rhombohedral graphite (C) (starting from the C2/m structure) was studied in r2SCAN meta-GGA (remark: doubtful: it includes the strain energy of another functional's geometry), where its energy relative to the R-3m (form 1) phase equals -2.27 meV atom⁻¹.